First-principles data

[rev-vdW-DF2//r2SCAN+rVV10] Si(111), with one H on each top Si atom, etch step (*Si)GeH2F + H2O(g) → *SiH + GeH2F(OH)(g) (H2O breaking the last Ge-Si back bond), 1.15 nm² cell (remark: r2SCAN+rVV10 missed its lab check on barriers): activation energy from the adsorbed state = 1.66 eV, ΔE‡ measured from the separated reactants = 1.38 eV, reverse activation energy relative to the adsorbed products = 1.36 eV
[RPBE//r2SCAN+rVV10] OH-terminated α-cristobalite SiO2(101), 4.9 single SiOH/nm², reaction O-Hf(NEtMe)3* + iPrOH → O-Hf(NEtMe)2(OiPr)* + HNEtMe (co-reactant's ligand exchange; following O-H* + Hf(NEtMe)4 → O-Hf(NEtMe)3* + HNEtMe; the grafted Hf is bonded to one O and one OH of the surface), in-plane supercell area 1.63 nm² (remark: r2SCAN+rVV10 missed its lab check on barriers; the saddle covers only part of the step): activation energy from the adsorbed state = 0.58 eV, apparent barrier referenced to separated reactants = 0.42 eV, reverse activation energy from the adsorbed products = 0.46 eV, E_a,overall incl. desorption (largest energy increase from any state to a later one) = 0.58 eV
[RPBE//r2SCAN+rVV10] Si(001) 2×1 surface with the first layer replaced by Ge, without co-adsorbates, reaction GaCH3* → Ga* + CH3* (decomposition of an adsorbed fragment; the group's CH3 moves to a surface Ge atom that is two bonds from its site) bridging the two atoms of one dimer (Ge and Ge), in-plane supercell area 2.36 nm² (remark: r2SCAN+rVV10 missed its lab check on barriers; the surface rearranged as it relaxed): forward barrier from the beginning of the reaction path = 0.88 eV, barrier for the reverse reaction = 1.53 eV
[r2SCAN+rVV10] amorphous HfO2 with 6.7 OH per 100 Å² of surface, reaction O-H* + WCl5 → O-WCl4* + HCl, in-plane cell area 1.19 nm² (remark: this method missed its lab check on barriers; a higher saddle may lie on the way; includes a rearrangement of the surface; one patch of a glass that a learned potential made; other bonds change too; the saddle may be that of another motion): activation barrier from the adsorbed state = 1.00 eV
[rev-vdW-DF2//r2SCAN+rVV10] a-Si3N4 with 4.3 NH2/nm² and 4.3 NH/nm², reaction BuNH2 → C4H11N* (in which the surface's N-Si bond parts; BuNH2 = butylamine), in-plane cell area 1.16 nm² (remark: r2SCAN+rVV10 missed its lab check on barriers; its edge-sharing tetrahedra may be unusually reactive; one patch of a glass that a learned potential made; the slab has a lower form): activation barrier from the adsorbed state = 0.97 eV, transition-state energy referenced to the reactants at infinite separation = 0.15 eV